Relaxed structures from a DFT study of CH3OH adsorbed on Ru(0001) precovered with 5.9 CH3 per nm²

They can include metastable forms and reference structures, such as a clean host or a free molecule. Learned potentials proposed many of the starting structures, and made any amorphous part.

A slab (C7H22ORu64), relaxed in rev-vdW-DF2 with the first 32 atoms held:
94
Lattice="10.8425 0 0 -5.4212 9.3898 0 0 0 22.5" pbc="T T F"
Ru 0 1.565 6
Ru 2.711 1.565 6
Ru 5.421 1.565 6
Ru 8.132 1.565 6
Ru -1.355 3.912 6
Ru 1.355 3.912 6
Ru 4.066 3.912 6
Ru 6.777 3.912 6
Ru -2.711 6.26 6
Ru 0 6.26 6
Ru 2.711 6.26 6
Ru 5.421 6.26 6
Ru -4.066 8.607 6
Ru -1.355 8.607 6
Ru 1.355 8.607 6
Ru 4.066 8.607 6
Ru 1.355 0.783 8.138
Ru 4.066 0.783 8.138
Ru 6.777 0.783 8.138
Ru 9.487 0.783 8.138
Ru 0 3.13 8.138
Ru 2.711 3.13 8.138
Ru 5.421 3.13 8.138
Ru 8.132 3.13 8.138
Ru -1.355 5.477 8.138
Ru 1.355 5.477 8.138
Ru 4.066 5.477 8.138
Ru 6.777 5.477 8.138
Ru -2.711 7.825 8.138
Ru 0 7.825 8.138
Ru 2.711 7.825 8.138
Ru 5.421 7.825 8.138
Ru 1.358 3.912 10.245
Ru -1.347 8.6 10.242
Ru 0.009 1.563 10.264
Ru 2.72 1.564 10.263
Ru 5.426 1.573 10.266
Ru 8.132 1.56 10.262
Ru -1.346 3.901 10.264
Ru 4.087 3.915 10.289
Ru 6.771 3.901 10.267
Ru -2.709 6.26 10.267
Ru 0.019 6.263 10.261
Ru 2.715 6.251 10.277
Ru 5.416 6.258 10.276
Ru -4.066 8.607 10.268
Ru 1.358 8.598 10.269
Ru 4.083 8.599 10.267
Ru 4.072 0.734 12.324
Ru 6.804 0.769 12.321
Ru 9.459 0.762 12.325
Ru 0.029 3.139 12.336
Ru 2.681 3.142 12.327
Ru 8.146 3.172 12.327
Ru 1.346 5.449 12.337
Ru -1.383 5.451 12.316
Ru 6.809 5.472 12.332
Ru -2.698 7.843 12.341
Ru -0.03 7.825 12.341
Ru 5.449 7.813 12.311
Ru 2.718 7.852 12.329
Ru 1.326 0.765 12.375
Ru 5.412 3.082 12.394
Ru 4.07 5.504 12.368
C 1.347 3.924 14.045
C -2.653 4.701 14.047
C -1.33 8.577 14.052
C 2.702 9.377 14.053
H 2.669 8.316 14.427
H 4.094 0.215 14.492
H 7.223 0.479 14.493
H 9.01 0.468 14.531
C 1.105 0.609 14.521
H 0.435 3.425 14.466
H 2.221 3.38 14.484
H 8.177 3.665 14.479
H 1.374 4.958 14.477
H -1.761 5.214 14.492
H 7.291 5.232 14.459
H -0.438 8.043 14.479
H -2.232 8.062 14.476
C 5.364 2.819 14.555
H 4.464 4.592 14.747
O 4.01 5.459 14.656
H 0.283 1.236 14.899
H 5.863 1.892 14.873
H -4.496 8.965 14.857
H 2.043 0.959 14.981
H 4.341 2.749 14.968
H 5.917 3.625 15.076
H 5.616 6.758 15.057
C 4.674 6.406 15.513
H 4 7.259 15.649
H 4.874 5.94 16.49

A slab (C7H22ORu64), relaxed in rev-vdW-DF2 with the first 32 atoms held:
94
Lattice="10.8425 0 0 -5.4212 9.3898 0 0 0 22.5" pbc="T T F"
Ru 0 1.565 6
Ru 2.711 1.565 6
Ru 5.421 1.565 6
Ru 8.132 1.565 6
Ru -1.355 3.912 6
Ru 1.355 3.912 6
Ru 4.066 3.912 6
Ru 6.777 3.912 6
Ru -2.711 6.26 6
Ru 0 6.26 6
Ru 2.711 6.26 6
Ru 5.421 6.26 6
Ru -4.066 8.607 6
Ru -1.355 8.607 6
Ru 1.355 8.607 6
Ru 4.066 8.607 6
Ru 1.355 0.783 8.138
Ru 4.066 0.783 8.138
Ru 6.777 0.783 8.138
Ru 9.487 0.783 8.138
Ru 0 3.13 8.138
Ru 2.711 3.13 8.138
Ru 5.421 3.13 8.138
Ru 8.132 3.13 8.138
Ru -1.355 5.477 8.138
Ru 1.355 5.477 8.138
Ru 4.066 5.477 8.138
Ru 6.777 5.477 8.138
Ru -2.711 7.825 8.138
Ru 0 7.825 8.138
Ru 2.711 7.825 8.138
Ru 5.421 7.825 8.138
Ru -0.002 1.569 10.252
Ru 2.72 1.569 10.261
Ru 5.429 1.575 10.266
Ru 8.137 1.56 10.262
Ru -1.343 3.895 10.27
Ru 1.358 3.905 10.251
Ru 4.088 3.909 10.287
Ru 6.77 3.902 10.27
Ru -2.707 6.257 10.259
Ru 0.012 6.27 10.262
Ru 2.715 6.254 10.274
Ru 5.424 6.258 10.267
Ru -4.072 8.598 10.268
Ru -1.337 8.593 10.266
Ru 1.349 8.601 10.266
Ru 4.086 8.602 10.27
Ru 1.375 0.753 12.326
Ru 4.036 0.761 12.313
Ru 6.809 0.773 12.326
Ru 9.471 0.759 12.34
Ru 0.031 3.128 12.344
Ru 2.685 3.154 12.335
Ru 8.143 3.171 12.332
Ru 1.345 5.435 12.323
Ru -1.38 5.455 12.308
Ru 6.812 5.479 12.338
Ru 5.431 7.809 12.313
Ru -2.728 7.87 12.332
Ru 2.728 7.865 12.319
Ru 5.408 3.086 12.4
Ru 4.08 5.51 12.359
Ru 0.002 7.789 12.382
C 2.678 0.019 14.05
C 8.163 0.027 14.046
C -2.66 4.705 14.043
C 1.335 3.891 14.067
H 7.283 5.248 14.443
H 1.786 0.55 14.479
H 3.585 0.53 14.461
H 7.264 0.544 14.466
H 9.055 0.539 14.495
H 0.422 3.376 14.473
H 2.205 3.356 14.52
H 8.143 3.667 14.469
H 1.342 4.92 14.501
H -1.77 5.198 14.505
C 0.016 7.652 14.53
H -2.753 8.383 14.499
H 2.722 8.382 14.471
C 5.323 2.874 14.559
O 3.991 5.564 14.652
H 5.796 1.947 14.918
H 4.323 4.665 14.862
H -0.879 7.144 14.923
H 0.902 7.11 14.899
H 4.866 7.423 14.881
H 4.29 2.835 14.956
H 0.039 8.67 14.95
H 5.876 3.696 15.051
C 4.686 6.516 15.482
H 5.656 6.117 15.814
H 4.06 6.761 16.355

A slab (C7H22ORu64), relaxed in rev-vdW-DF2 with the first 32 atoms held:
94
Lattice="10.8425 0 0 -5.4212 9.3898 0 0 0 22.5" pbc="T T F"
Ru 0 1.565 6
Ru 2.711 1.565 6
Ru 5.421 1.565 6
Ru 8.132 1.565 6
Ru -1.355 3.912 6
Ru 1.355 3.912 6
Ru 4.066 3.912 6
Ru 6.777 3.912 6
Ru -2.711 6.26 6
Ru 0 6.26 6
Ru 2.711 6.26 6
Ru 5.421 6.26 6
Ru -4.066 8.607 6
Ru -1.355 8.607 6
Ru 1.355 8.607 6
Ru 4.066 8.607 6
Ru 1.355 0.783 8.138
Ru 4.066 0.783 8.138
Ru 6.777 0.783 8.138
Ru 9.487 0.783 8.138
Ru 0 3.13 8.138
Ru 2.711 3.13 8.138
Ru 5.421 3.13 8.138
Ru 8.132 3.13 8.138
Ru -1.355 5.477 8.138
Ru 1.355 5.477 8.138
Ru 4.066 5.477 8.138
Ru 6.777 5.477 8.138
Ru -2.711 7.825 8.138
Ru 0 7.825 8.138
Ru 2.711 7.825 8.138
Ru 5.421 7.825 8.138
Ru 8.128 1.549 10.259
Ru 0.01 1.566 10.252
Ru 2.708 1.56 10.262
Ru 5.447 1.561 10.268
Ru -1.338 3.909 10.265
Ru 1.356 3.922 10.264
Ru 4.071 3.915 10.266
Ru 6.775 3.909 10.261
Ru 2.713 6.245 10.292
Ru -2.709 6.267 10.268
Ru 0.011 6.266 10.277
Ru 5.428 6.252 10.257
Ru -4.04 8.602 10.264
Ru -1.349 8.59 10.265
Ru 1.355 8.608 10.27
Ru 4.067 8.61 10.262
Ru 1.314 0.79 12.336
Ru 4.079 0.809 12.309
Ru 9.522 0.815 12.326
Ru 0.016 3.095 12.335
Ru 2.748 3.116 12.325
Ru 5.381 3.116 12.338
Ru 8.13 3.161 12.312
Ru 6.809 5.439 12.338
Ru -1.38 5.463 12.328
Ru 0.004 7.819 12.32
Ru 2.733 7.803 12.329
Ru 5.405 7.807 12.311
Ru 6.803 0.763 12.38
Ru 1.337 5.473 12.363
Ru 4.087 5.519 12.352
Ru -2.694 7.856 12.382
C 4.037 2.347 14.047
C 8.113 4.652 14.044
C -0.01 1.592 14.078
C 4.145 7.06 14.066
H -1.833 5.196 14.444
H 5.05 7.617 14.438
C 6.872 0.671 14.532
H 0.87 1.074 14.53
H 9.923 1.104 14.511
H 4.065 1.302 14.451
H 0.004 2.639 14.483
H 3.122 2.825 14.485
H 4.915 2.876 14.5
H 8.142 3.624 14.486
H 7.218 5.159 14.492
H 4.23 6.044 14.538
H 3.262 7.571 14.517
C -2.628 8.029 14.53
O 1.387 5.228 14.693
H 2.362 5.18 14.752
H 6.012 0.097 14.917
H 7.794 0.203 14.912
H 6.817 1.69 14.949
H -1.613 7.808 14.899
H -2.905 9.03 14.895
H -3.328 7.302 14.974
H 1.119 7.248 15.241
C 0.899 6.234 15.609
H -0.188 6.103 15.667
H 1.342 6.078 16.604
